Simulation summary

1. Sn2VSe6 (R-3), free-standing 2D crystal, 1-layer: TM (remark: not the ground state; doubtful: it includes the strain energy of another functional's geometry) formation energy per atom -0.43 eV atom⁻¹